Calculated properties

At the HISS level, the Si_Hf-W_Hf complex in monoclinic hafnia [P21/c, No. 14] (net spin 1 μB at charge -1 and 2 μB at charge -2, in a metastable form at charge -1) (remark: may be a broken-symmetry spin state; a lower electronic state was found; such values missed their lab check) shows an E_abs for electron photoemission to the conduction band from q = -2 (vertical) of 2.59 eV.
At the r2SCAN level, the B_Mg-Na_Mg complex in MgO (magnesia) (in its lowest form at each charge) (remark: not checked against measurements) shows a P_min (q = 0), lowest principal value of the elastic dipole tensor P_ij (P > 0 for expansion) of 2.4 eV, a P_2 (q = 0), elastic dipole tensor eigenvalue with P_1 ≤ P_2 ≤ P_3 (positive for expansion) of 5.3 eV and an elastic dipole tensor, max. principal value (q = 0, > 0 for expansion) of 11.5 eV.
At the r2SCAN level, the B_Ga-V_N complex in GaN (gallium(III) nitride) (charge +3, Cs symmetry, local vibrational mode: the 2nd highest of 9) shows a harmonic vibrational wavenumber of 924 cm⁻¹ and a harmonic vibrational frequency with the defect's ¹¹B replaced by ¹⁰B of 955 cm⁻¹.
At the r2SCAN level, an O atom (bonded to 2 In and 1 Ga; 2.77 Å from the defect) at an O vacancy holding one H (charge +1; as H on metal; the missing O was bonded to 4 In; nearest metals In at 2.1 Å, In at 2.3 Å, In at 2.5 Å, In at 2.6 Å and Ga at 3.3 Å) in amorphous 4:1:1 indium-gallium-zinc oxide (remark: not checked against measurements; a learned potential made the glass; without the cell's charged background, about 0.2 eV higher per unit of positive charge; with the core hole its sign may differ) shows an O 1s XPS binding energy shift (initial-state approximation) referenced to the mean of all O sites in the defect-free film of 0.30 eV and an initial-state O 1s core-level binding energy shift relative to the same atom in the defect-free structure of 0.07 eV.
At the r2SCAN+rVV10//rev-vdW-DF2 level, the reaction Ni(CH2CHCH2)(Cp)* → Ni(Cp)* + CH2CHCH2* on Al/Ni-terminated NiAl(110) precovered with 10.7 H per nm² (0.94 nm² cell) (remark: the same calculation in rev-vdW-DF2 missed its lab check on clean surfaces' barriers; DFT didn't follow the whole path) shows a reaction barrier measured from the adsorbed reactant of 0.86 eV and an E_a,app (from the gas-phase reactant) of 0.25 eV.
According to LAK with a full core hole on r2SCAN geometries, an O atom (of a hydroxyl; neighbours Zn at 2.03 Å (which has 4 O), In at 2.15 Å (6 O), In at 2.29 Å (6 O); H at 1.011 Å; 1.01 Å from the defect) at interstitial H (charge +1; as a hydroxyl; nearest metals In at 2.6 Å, Zn at 2.7 Å, In at 2.7 Å, Ga at 2.7 Å and In at 3.0 Å) in amorphous 2:1:2 indium-gallium-zinc oxide (1 eV broadening, energy scale calibrated to ZnO's measured peak) (remark: such values missed their lab check; a learned potential made the glass) has an O K-edge absorption threshold (taken at a cross-section of 0.25 Mb) of 533.66 eV, a centroid energy of the O K-edge absorption spectrum between 528 and 548 eV of 539.36 eV, a location of the 1st of 2 maxima in the O K-edge absorption cross-section of 535.8 eV and an energy of the 2nd of 2 peaks in the O K-edge XANES of 539.6 eV.
At the r2SCAN on r2SCAN+rVV10 geometries level, a Cl atom (in Cl3W; bonded to W; one of 3 alike) of the adsorbed product of the step WCl4* → WCl3* + Cl* (earlier: WCl5 dissociates at its bond to Cl) on pristine Pt(111) (coverage 0.94 per nm²) (remark: the program warned about the relaxation's electronic state; the product may have lower forms) shows a Bader charge on Cl in the ground state of -0.44 e, a Bader charge on Cl in the core-hole state, including the charge of the hole of 0.05 e and a Bader electrons gained by the adsorbate upon core-hole creation (overestimates the charge transfer) of 0.82.
At the RPBE at r2SCAN's lattice level, the Ca_Y-Si_Y complex in bixbyite yttria (charge 0, C1 symmetry, local vibrational mode: the 2nd highest of 4, mainly a stretch of O-Si) (remark: its lab check passed, but had no case like this) shows a harmonic vibrational wavenumber of 750 cm⁻¹.
At the RPBE//rev-vdW-DF2 level, the reaction Ru(hfac)2(CO)2* → Ru(hfac)2(CO)* + CO* on Ru(0001) precovered with 5.0 O per nm² (1.59 nm² cell, hfac: hexafluoroacetylacetonate) (remark: any barrier to entering the layer is left out) shows an E_a,app (from the gas-phase reactant) of 1.80 eV.
According to r2SCAN, a Ga atom (bonded to 4 O; 2.82 Å from the defect) at an O vacancy holding one H (charge +1; as H on metal; the missing O was bonded to 1 In and 2 Ga; nearest metals Ga at 1.9 Å, In at 2.3 Å, Ga at 2.8 Å, In at 3.5 Å and In at 3.6 Å) in a-In-Ga-O (cation ratio In:Ga = 1:1) (remark: such values missed their lab check; a learned potential made the glass) has a nuclear quadrupole coupling constant C_Q of ⁷¹Ga of 23.0 MHz and an electric field gradient asymmetry parameter of 0.88.
According to HSE06-D3(BJ) on r2SCAN+rVV10 geometries, a bilayer of α-In2Se3-type In2S3 (fourfold side up) on α-In2Se3-type In2S3 (fourfold side down) midway between AbBcA BaCcB and AbBcA CbAaC stacking (under a vertical pressure of 1 GPa, sites lettered from the bottom, anions in capitals) (remark: not checked against measurements; a layer's own planes slip at some shifts, so it may keep its form only by symmetry; sensitive to the layer spacing, which this method didn't relax) has an energy (enthalpy) relative to AbBcA BaCcB stacking of 42.16 meV per unit cell.
According to r2SCAN, Hf on Zr's site next to interstitial F in monoclinic ZrO2 [P21/c] (charge -1, atom: F with 3 Zr at 2.18 to 2.44 Å and 6 O at 2.28 to 2.63 Å, part of the defect) has a ground-state Bader charge of F of -0.80 e.
According to r2SCAN+rVV10, ZrO2 in the antipolar Pbca structure, dual-substituted on the cation sublattice with 12.5% Sc and 6.25% W (stress-free, one quasi-random Zr26Sc4W2O64 cell) (remark: not checked against measurements) has an energy difference from the polar Pca2_1 phase, E − E(Pca2_1) of -7.8 meV per formula unit.
At the RPBE level, O diffusing along the Σ11 (113)[1-10] STGB of fcc Al (remark: the same calculation in r2SCAN missed its lab check) shows a substitutional O energy relative to the most stable O site there of 0.50 eV and an excess energy of O on an interstitial site over the most favorable O configuration there of 0.00 eV.
According to r2SCAN, Ti substituting for Ni at the Σ11 (113)[1-10] symmetric tilt grain boundary in fluorite NiSi2 (one solute atom per 0.72 nm²) (remark: not checked against measurements; the cut leaves faces that lie above the crystal's plain ones) has a Rice-Wang change in work of separation per solute atom, solute left in its as-cleaved position (negative if embrittling) of -0.18 eV, a ΔW_sep per unit area, no solute redistribution after cleavage of -0.04 J/m^2 and a free-surface segregation energy from its most stable form, off the lattice sites beside an empty Ni site, in bulk NiSi2 (negative if bound) (solute left where the cleavage finds it) of -1.14 eV.
According to RPBE//rev-vdW-DF2, the reaction Al(CH3CH(CH2)CH3)2Cl* → Al(CH3CH(CH2)CH3)Cl* + CH3CH(CH2)CH3* on Al/Cu-terminated η2-CuAl(001) (axes b < c < a) (remark: no saddle was found on the path; the top lies below the separated reactants or products) has a forward barrier on the proposed reaction coordinate, measured from the adsorbed reactant of -0.05 eV and a peak energy of the proposed reaction pathway with respect to the gaseous reactant of -0.38 eV.
At the r2SCAN on r2SCAN+rVV10 geometries level, a C atom (bonded to 3 H and C; 2.5 Å above the adsorbate-free surface's top heavy atom) of intact adsorbed AlEt3 on bare AlN(10-10) (coverage 1.08 per nm²) (remark: partly dissociated, with a bond stretched by over 18%; at best metastable, as a reacted form is lower) shows a Bader charge on C in the ground state of -0.04 e, a Bader charge on C in the core-hole state, including the charge of the hole of -1.12 e and a Bader electrons gained by the adsorbate upon core-hole creation (overestimates the charge transfer) of 0.15.
According to DD-r2SCAN, Al on Si's site next to N on O's site in Si2N2O [Cmc21] (in its lowest form at each charge) (remark: the pair may not be bound; not checked against measurements) has a lowest eigenvalue of the elastic dipole tensor in charge state -2, with the Fermi level at the VBM (positive for lattice expansion) of 5.8 eV, an elastic dipole tensor, middle principal component, q = -2, E_F at VBM, positive if the defect expands the lattice of 10.3 eV and a highest principal component of the elastic dipole tensor, P_max (charge state -2, Fermi level at the valence band maximum, positive for expansion of the host) of 19.1 eV.
At the HISS level, an As vacancy with added F near the interface of Al2O3 on As-terminated In0.5Ga0.5As(001) (1.1 Å into the In0.5Ga0.5As from interface 1, the upper As-terminated (001) face of In0.5Ga0.5As against Al2O3) (remark: one site in one model; one charge is only metastable; the same calculation in HSE06 missed its lab check) shows a (+2/+1) charge transition level above the VBM of In0.5Ga0.5As of 0.89 eV.
At the DD-PBE0 on HSE06 geometries level, the Si_C-V_C complex in diamond (carbon) (charge -1, spin 1/2, about C2h symmetry, nucleus: C with 3 C at 1.52 to 1.56 Å and 1 Si at 1.95 Å, 2.68 Å from the atom with the most spin, mean of 2 alike) shows a ¹³C Fermi contact term a of -7.48 MHz, an anisotropic ¹³C HFC A_aniso (A∥ = A_iso + 2A_aniso) of -0.36 MHz and a Voronoi spin population of the atom of -0.003 electrons.
According to r2SCAN+rVV10, the band of the Si-B stretch of BH2 bonded to Si (one mode per cell) at the reacting site after the step BH3(g) → BH2* + H* (at the two atoms of one dimer (bare Si and bare Si)) on clean Si(001)-2×1 (2.4 nm² cell) (remark: the product may have lower forms) has an average length of the bonds undergoing the stretching vibration of 1.945 Å and a Cartesian IFC between the bonded atoms in the bond direction of 13.2 eV/Å².
According to HSE06 ΔSCF on r2SCAN+rVV10 geometries, an N atom (in a molecule with no bond to the surface; bonded to 2 C and Ta; N-C 1.45 Å, N-Ta 1.98 Å) of intact adsorbed Ta(NMe2)5 on hydroxylated α-Al2O3(0001) (15.3 bridging OH/nm²) (coverage 0.73 per nm²) (remark: its lab check passed, but had no case like this) has a N 1s BE (vs. E_vac of the adsorbate-free surface, one-point calibration to experiment) of 402.79 eV.
According to RPBE//rev-vdW-DF2, RuH2(PF3)4* → RuH(PF3)4* + H* on Al-terminated RuAl(100) with 13.6 H nm⁻² preadsorbed (1.61 nm² cell) (remark: any barrier to entering the layer is left out; only an estimate, as no saddle converged) has an E_a,app (from the gas-phase reactant) of 0.13 eV.
At the r2SCAN with HSE06 band edges level, K on Al's site in Al7BN8 [Cm] (an ordered alloy, on the 4b site with 4 N neighbours at a mean 1.90 Å, in the growth that favours it most, with chemical potentials relative to the elements of 0 eV for K and -2.23 eV for Al) (remark: a lower state may be missing; the host itself is unstable; the chemical potentials are unsure; not converged with the cell's size; not checked against measurements) shows an E_form at the VBM (q = -2) of 10.02 eV and a formation energy (E_F = E_g/2) of 4.94 eV.